Calculated properties

CdCuAgGeSe4 in I-4, N atom occupying a Se lattice site (N_Se), at the allowed chemical potentials that minimize its formation energy | r²SCAN+rVV10 with HSE06 band edges | formation energy with Fermi level at valence band top (charge 0): 3.11 eV | formation energy with Fermi level at valence band top (charge -1): 3.16 eV
Ba2Sn0.222Zr0.778O4 in I4/mmm, random alloy | r2SCAN meta-GGA | energy of formation: -3.2 eV/atom